First-principles data

At the r²SCAN level, S bound to the Al vacancy in Ni2Al3 [P-3m1, no. 164] (the lowest of the inequivalent Al sites, S next to 5 Ni and 6 Al) shows a d_min(S-Ni) of 2.36 Å, a d_min(S-Al) of 2.78 Å and a S offset from the closest perfect-lattice Al position (a vacancy) of 0.02 Å.